Simulation summary

## Ni2In-type Co2Ge
r2SCAN results
largest magnetic moment from the spin density integrated over an atomic sphere: 1.57 μ_B
min E(other magnetic orders) − min E(altermagnetic orders): -68 meV per magnetic atom

## CsCrP2O2Se5 (space group P1)
r²SCAN+rVV10 results
largest magnetic moment from the spin density integrated over an atomic sphere: 2.43 μ_B

## CoGeAsO6 (space group C2/c)
r²SCAN+U results
largest magnetic moment from the spin density integrated over an atomic sphere: 3.07 μ_B
mean spin splitting ⟨ΔE_s⟩ of the filled bands (topmost 1 eV): 0.036 eV
mean spin splitting ⟨ΔE_s⟩ of the empty bands (lowest 1 eV): 0.035 eV
min E(other magnetic orders) − min E(altermagnetic orders): 11 meV per magnetic atom

## GaIrFeNb (space group F-43m, No. 216)
r2SCAN results
largest magnetic moment from the spin density integrated over an atomic sphere: 2.31 μ_B

## Cu3PdTi2 (space group C2/c, No. 15)
r2SCAN results
largest magnetic moment from the spin density integrated over an atomic sphere: 0.35 μ_B
mean spin splitting ⟨ΔE_s⟩ of the filled bands (topmost 1 eV): 0.028 eV
mean spin splitting ⟨ΔE_s⟩ of the empty bands (lowest 1 eV): 0.032 eV
min E(other magnetic orders) − min E(altermagnetic orders): 0.0 meV per magnetic atom

## Pb2YUS6 (space group R3)
r²SCAN+rVV10 results
largest magnetic moment from the spin density integrated over an atomic sphere: 1.19 μ_B

## EuK2Si4O10 (space group P-1, No. 2)
r2SCAN results
largest magnetic moment from the spin density integrated over an atomic sphere: 6.64 μ_B

## MnGeF6 (space group Fm-3m, No. 225)
r²SCAN+U results
largest magnetic moment from the spin density integrated over an atomic sphere: 4.28 μ_B

## NbFeSr2O6 (space group P4/mmm, No. 123)
r²SCAN+U results
largest magnetic moment from the spin density integrated over an atomic sphere: 3.97 μ_B

## W2CuSrO8 (space group P-1, No. 2)
r²SCAN+U results
largest magnetic moment from the spin density integrated over an atomic sphere: 0.70 μ_B

## SrTcCl6 (space group R-3)
r²SCAN+rVV10 results
largest magnetic moment from the spin density integrated over an atomic sphere: 2.05 μ_B

## Sc3Co7Al2 (space group R-3m)
r2SCAN results
largest magnetic moment from the spin density integrated over an atomic sphere: 1.86 μ_B

## USr2K3Se6 (space group C2/m, No. 12)
r²SCAN+rVV10 results
largest magnetic moment from the spin density integrated over an atomic sphere: 1.35 μ_B

## C3H5Cl3MnN2 (space group C2/c, No. 15)
r²SCAN+rVV10 results
largest magnetic moment from the spin density integrated over an atomic sphere: 4.38 μ_B
min E(other magnetic orders) − min E(altermagnetic orders): -4.6 meV per magnetic atom

## CoSrBaO4 (space group P21/m, No. 11)
r²SCAN+U results
largest magnetic moment from the spin density integrated over an atomic sphere: 2.93 μ_B

## Pt3Ni2Mn3 (space group Immm, No. 71)
r2SCAN results
largest magnetic moment from the spin density integrated over an atomic sphere: 4.02 μ_B

## Al2CuPt2CrTi2 (space group P-4m2, No. 115)
r2SCAN results
largest magnetic moment from the spin density integrated over an atomic sphere: 0.46 μ_B

## Ir2RhFe3 (space group Cmmm, No. 65)
r2SCAN results
largest magnetic moment from the spin density integrated over an atomic sphere: 3.39 μ_B

## V5Te4 (space group C2/m)
r2SCAN results
largest magnetic moment from the spin density integrated over an atomic sphere: 2.25 μ_B

## Rb2UTe3 (space group C2/m)
r²SCAN+rVV10 results
largest magnetic moment from the spin density integrated over an atomic sphere: 2.18 μ_B

## OsBrCl6 (space group C2/c, No. 15)
r²SCAN+rVV10 results
largest magnetic moment from the spin density integrated over an atomic sphere: 1.45 μ_B
min E(other magnetic orders) − min E(altermagnetic orders): -7.9 meV per magnetic atom

## RuFeSb6 (space group C2/m, No. 12)
r²SCAN+rVV10 results
largest magnetic moment from the spin density integrated over an atomic sphere: 2.25 μ_B
min E(other magnetic orders) − min E(altermagnetic orders): -3.4 meV per magnetic atom

## Zr2Co2Zn (space group Immm)
r2SCAN results
largest magnetic moment from the spin density integrated over an atomic sphere: 0.93 μ_B

## IrTlTeO6 (space group Imma, No. 74)
r2SCAN results
largest magnetic moment from the spin density integrated over an atomic sphere: 0.67 μ_B
mean spin splitting ⟨ΔE_s⟩ of the filled bands (topmost 1 eV): 0.046 eV
mean spin splitting ⟨ΔE_s⟩ of the empty bands (lowest 1 eV): 0.072 eV
min E(other magnetic orders) − min E(altermagnetic orders): 0.4 meV per magnetic atom

## thortveitite-type Mn2As2O7
r²SCAN+U results
largest magnetic moment from the spin density integrated over an atomic sphere: 4.24 μ_B

## MnPbSr2Cl8 (space group P2/m, No. 10)
r²SCAN+U+rVV10 results
largest magnetic moment from the spin density integrated over an atomic sphere: 4.53 μ_B

## Mn2CrTaO6 (space group R3)
r²SCAN+U results
largest magnetic moment from the spin density integrated over an atomic sphere: 4.16 μ_B

## NiPt2O6As (space group C2/c, No. 15)
r²SCAN+U results
largest magnetic moment from the spin density integrated over an atomic sphere: 1.64 μ_B

## Gd2CaS2F4 (space group I4/mmm, No. 139)
r2SCAN results
largest magnetic moment from the spin density integrated over an atomic sphere: 6.93 μ_B

## TcCdCl6 (space group P-31m, No. 162)
r²SCAN+rVV10 results
largest magnetic moment from the spin density integrated over an atomic sphere: 2.07 μ_B

## SrNi2(PO4)2 (space group R-3)
r²SCAN+U results
largest magnetic moment from the spin density integrated over an atomic sphere: 1.72 μ_B

## WIn6MgO12 (space group P-1, No. 2)
r²SCAN+U results
largest magnetic moment from the spin density integrated over an atomic sphere: 0.95 μ_B